Calculated properties

LDA predicts that Br₃ClHf₂N₄Ti₂ in Pm, no. 6 (remark: doubtful: it includes the strain energy of another functional's geometry) has a mixing enthalpy with respect to P21/m HfTiN₂Cl₂ and P21/m HfTiN₂Br₂ of -3.123 meV atom⁻¹.